Simulation summary

Crystal; System; Functional; Remark; Shift of the metal/oxide barrier for electrons (positive toward higher effective work function) [eV]
O_i in a supercell of m-ZrO2(010) between TiN(001) electrode slabs; 2.1 Å from the electrode's outer plane at interface 2, 9.2×10¹³ per cm²; DFT (r2SCAN); "one site in one model; the defect moves or rebonds away from this site; includes a wider rearrangement of the stack; only its sign was checked against measurements"; 0.13
interstitial H in a stack of amorphous Al2O3 between Ru(0001) electrodes; 1.1 Å from the electrode's outer plane at interface 1, 10.5×10¹³ per cm²; DFT (PBEsol); "one site in one model; only its sign was checked against measurements"; 0.00
Ti on Hf's site in a stack of amorphous HfO2 between TiN(001) electrodes; 2.1 Å from the electrode's outer plane at interface 1, at a site bonded to 1 N + 5 O, 8.6×10¹³ per cm²; DFT (PBEsol); "one site in one model; only its sign was checked against measurements"; 0.12
substitutional Nb at the Al site in amorphous Al2O3 between two Mo(110) electrodes; 2.4 Å from the electrode's outer plane at interface 1, at a site bonded to 4 O, 8.9×10¹³ per cm²; DFT (r2SCAN); "one site in one model; includes another atom's leaving its site; includes a wider rearrangement of the stack; only its sign was checked against measurements"; -0.07